Calculated properties

[r²SCAN] ZrN (P-62m): wavenumber of the lowest-lying optical phonon at the Brillouin zone centre (negative if imaginary) = 131.1 1/cm
[WC] TaMoRhPt (Pmmm): average DOS within approximately ±0.2 eV of the Fermi level = 0.543 states/eV per atom, average band velocity magnitude at EF = 5.800 10⁵ m/s